Simulation summary

Ga3YN4 (Amm2); revTPSS; effective mass of electrons: 0.13 mₑ
InAl3O6 (Cm); GGA-PBEsol; effective mass of electrons: 0.32 mₑ
MnFe₅Ni₆ (P4/mmm), (001) biaxial strain, ε = -2%; GGA-PBE; magnetic moment: 1.45 μB/atom
ordered Ta₀.₄Nb₀.₆N (P-6m2), (0001) biaxial strain, ε = -0.75%; r²SCAN (remark: without LO-TO splitting); maximum zone-center phonon frequency (no LO-TO splitting): 638 cm-1